Compound & Space group & System & Functional & Remark & Result \\
\hline
Ga$_2$Al$_2$Ni$_7$ & P$\bar{6}$m2 & - & GGA-PBE & - & mean density of states in a window of roughly ±0.4 eV centred on E$_F$ 0.644 states/eV per atom \\
RuCo$_2$Si$_6$ & P$\bar{3}$m1 & - & PET-OMat-S (machine-learned potential) & - & incompressibility 153 GPa \\
TaSnSe4 & - & sheet, +2% biaxial strain in its plane & AM05 & - & mean density of states in a window of roughly ±0.2 eV centred on E$_F$ 0.451 states/eV per atom; E$_{strained}$ − E$_{unstrained}$ 7.474 meV/atom; average in-plane stress (tensile positive) 1.291 N/m \\
SnWO$_4$ & Pnna & biaxially strained by +1.2% in the (010) plane & r²SCAN & doubtful & directionally averaged hole effective mass (harmonic mean) 2.765 m_e \\